First-principles data

rev-vdW-DF2 predicts that (CH₃)₂NNH₂ on (0001)-oriented ruthenium with a preadsorbed MeCp density of 1.9 × 10¹⁴ cm⁻² (1.59 nm² cell) has a minimum adsorbate–surface N–Ru distance of 2.21 Å, a longest C–N bond in the adsorbed species of 1.48 Å and a d_N–N of the adsorbed species of 1.48 Å.